First-principles data

Crystal; Symmetry; Theory; Density of electronic states at εF [per eV per atom]
La3Si5; P-62c; r2SCAN; 0.35